| Crystal | Space group | Functional | Average Bader charge of Ba [e] | Average Bader charge of Si [e] | Average Bader charge of P [e] | Average Bader charge of O [e] |
|---|---|---|---|---|---|---|
| BaSi(PO4)2 | R-3m | r2SCAN | 1.74 | 3.41 | 3.93 | -1.63 |